Simulation summary

Fe1 La1 Ni1 (Imma); r2SCAN; formation energy per atom: 0.00 eV atom⁻¹
La2IrZn3Ge4 (P-4m2); r2SCAN; formation energy per atom: -0.56 eV atom⁻¹